Computed values

[HSE12] rhombohedral LuTaC2 [R-3m, #166]: calculated band gap = 0.00 eV
[DFT-PBEsol] MgHfBi [P4/nmm]: cell volume per atom = 23.4 Å^3/atom
[DFT-PBEsol] rhombohedral LaNiGe2 [R-3m, #166]: electron-phonon resistivity at 300 K = 18.0 μΩ-cm
[DFT-PBEsol] Ga2FeAsS3 [Cm], on the lattice of Ga2AlAsS3: net spin moment = 0.56 Bohr magnetons per atom
[DFT-HSE06] orthorhombic TaPt [Pmma, #51]: bulk modulus = 268 GPa
[DFT-HSE06] rhombohedral Be4ZnS5 [R3m, #160]: calculated E_g^dir = 4.793 eV
[DFT-PBEsol] Cd2SnS3 [P-3m1]: calculated density = 5.777 g/cm³, average nearest-neighbour interatomic distance = 2.742 Å, unit-cell parameter a = 3.917 Å, c-axis length = 9.513 Å, average distance from the Cd site to its 6 nearest neighbors = 2.723 Å
[DFT-r2SCAN] orthorhombic PbSi7 [Cmm2, #35]: bulk modulus = 75 GPa
[SevenNet-l3i5 (machine-learned potential)] ZnCd2HgS3Se [Pm]: bulk modulus = 52 GPa
[LDA (VWN)] tetragonal ordered Na0.75Li0.25Cl0.75Br0.25 [P4/mmm, #123]: electron effective mass = 0.37 m_e
[DFT-PBEsol] CaN2 [I4/mmm]: Debye temperature from elastic constants = 544.1 K
[mTASK] orthorhombic CaTlAlS4 [Cmcm, #63] (remark: doubtful): m_h* (harmonic average over directions) = 1.457 m_e
[DFT (LDA)] orthorhombic CdIn2SiAs2P2 [Fmm2, #42]: m_h* (harmonic average over directions) = 0.134 m_e, highest zone-center phonon frequency of the computed cell = 444.4 1/cm, ΔH_mix relative to CdIn2SiAs4 (I-42m) and CdIn2SiP4 (I-42m) = 5.656 meV atom⁻¹
[DFT-r2SCAN] orthorhombic Ir2RhZn [Pmm2, #25]: electron-phonon coupling constant λ = 0.370, electron mean free path λ (300 K) = 5.577 nm
[DFT-r2SCAN] double perovskite Cs2NaScBr6: static relative permittivity = 8.1
[rSCAN] Zr2N2O [I4/mmm]: calculated band gap = 2.02 eV